Simulation summary

* Aurivillius-phase barium bismuth tantalate (I4/mmm): DFT (r2SCAN) theoretical band gap 2.6 eV
* CmAg5 (F-43m): DFT (r2SCAN) permittivity at 633 nm (ε1) -11, permittivity at 633 nm (ε2) 16
* Ag2HgRhF8 (P2/m): DFT (r2SCAN) mean spins with what they induce (Rh) 0.99 μB
* MnBr2·2H2O (C2/m): r2SCAN+U+rVV10 magnetic moment 0.0 μB/atom
* YbV4O8 (P21/c): r2SCAN+U formation energy -2.7 eV/atom
* Ga3HfCl7 (Cm): r2SCAN+rVV10 nearest neighbours (Ga–Cl) 2.41 Å, nearest neighbours (Hf–Cl) 2.41 Å
* BaSrLaBiO6 (Pc): DFT (r2SCAN) shear modulus 44.2 GPa, Young's modulus 117 GPa, Poisson ratio 0.32, density 6.77 g/cm³, hydrostatic bulk modulus 107 GPa, universal anisotropy index 0.41
* V12MoRu3 (P4/mmm): DFT (r2SCAN) reflectance (450 nm) 56 %, reflectance (550 nm) 62 %, reflectance (633 nm) 63 %, reflectance (650 nm) 63 %
* C8H18N2NiS2 (Pc): r2SCAN+rVV10 mean Bader charge (N) -1.04 e, mean Bader charge (H) 0.04 e, mean Bader charge (Ni) 0.67 e, mean Bader charge (C) 0.19 e, mean Bader charge (S) -0.42 e
* Y2Pt6P (R-3m): DFT (r2SCAN) absorption of a small sphere in water (400 to 700 nm) 15 μm²/μm³, absorption of a small sphere in water (700 to 1350 nm) 4.3 μm²/μm³
* ordered Sr0.5Ca0.5Mg (P4/mmm): DFT (r2SCAN) absorption of a small sphere in water (400 to 700 nm) 36 μm²/μm³, absorption of a small sphere in water (700 to 1350 nm) 8.9 μm²/μm³
* sodium yttrium oxide (NaYO2) (R-3m): hybrid DFT (HSE06) theoretical least direct gap 6.03 eV, theoretical band gap with spin-orbit coupling 6.00 eV
* C12H10Br2N2 (P21/c): r2SCAN+rVV10 shifted to the HSE06 gap onset of direct absorption at 1 per μm 3.98 eV, theoretical onset above band gap 0.12 eV, onset of direct absorption at 10 per μm 4.08 eV, direct absorption at 589 nm 0.00 per μm, efficiency of an ideal solar cell 0.5 μm thick by direct absorption 0.0 %
* Tl3CeBi3S8 (R-3m): r2SCAN shifted to the HSE06 gap with spin–orbit coupling theoretical onset above band gap 0.39 eV, onset of direct absorption at 10 per μm 2.12 eV, direct absorption at 589 nm 9.6 per μm, efficiency of an ideal solar cell 0.5 μm thick by direct absorption 23.2 %
* C8H8O4Zn (P-1): r2SCAN+rVV10 mean Bader basin volume (Zn) 11.2 Å³, mean Bader basin volume (H) 6.7 Å³, mean Bader basin volume (C) 7.8 Å³, mean Bader basin volume (O) 16.0 Å³
* AcTeBr (Pnma): r2SCAN+rVV10 distance to the next valence band 0.13 eV
* CaIrAs (I41md): DFT (r2SCAN) wavelength (dip in reflectance) 620 nm, reflectance (dip in reflectance) 45 %
* RbErZnS3 (Cmcm): r2SCAN+rVV10 field gradient Vzz (Rb) 2.29 ×10²¹ V/m², field gradient's asymmetry (Rb) 0.31, quadrupole coupling size (Rb) 7.41 MHz, highest NQR line (Rb) 3.76 MHz, field gradient Vzz (Zn) -4.55 ×10²¹ V/m², field gradient's asymmetry (Zn) 0.13
* ScTiCu4Sn2 (P4/mmm): DFT (r2SCAN) nearest neighbours (Cu–Sn) 2.70 Å, nearest neighbours (Ti–Cu) 2.70 Å, nearest neighbours (Sc–Cu) 2.76 Å
* Ga2Sn (I4/mmm): DFT (r2SCAN) resistivity times mean free path along worst axis 8.59 ×10⁻¹⁶ Ω m²
* Sc4CoZn (C2/c): DFT (r2SCAN) states at the Fermi level 0.72 per eV per atom
* TaNb3In (C2/m): DFT (r2SCAN) electrons per atom (filled shells, In 5p) 2.3, band centre from the Fermi level (filled shells, In 5p) -3.02 eV
* SrMg9Pd2 (I41/amd): DFT (r2SCAN) states at the Fermi level per eV per atom of its element (Sr 4d) 1.23, states at the Fermi level per eV per atom of its element (Pd 4d) 0.16
* NiPt2F11 (Ibam): r2SCAN+U+rVV10 states at Fermi level with spin-orbit coupling 0.53 per eV per atom